Computed values

| Compound | System | Functional | Result |
|---|---|---|---|
| gaseous AsClBr | name: bromochloroarsenic | ωB97X-D3(BJ) | r(As-Cl) 2.151 Å; r(As-Br) 2.300 Å; bromine–arsenic–chlorine angle 100 ° |
| gaseous AsCl2Br⁺ | doublet, cation of: bromodichloroarsine | ωB97X-D3(BJ) | r(As-Cl) (center to ligand) 2.075 Å; r(As-Br) 2.228 Å; bromine–arsenic–chlorine angle 110 °; Cl-As-Cl bond angle 108 ° |
| gaseous AsCl | name: arsenic monochloride | ωB97X-D3(BJ) | r(As-Cl) 2.140 Å |
| gaseous AsCl2 | name: arsenic dichloride | ωB97X-D3(BJ) | r(As-Cl) (center to ligand) 2.151 Å; Cl-As-Cl bond angle 100 ° |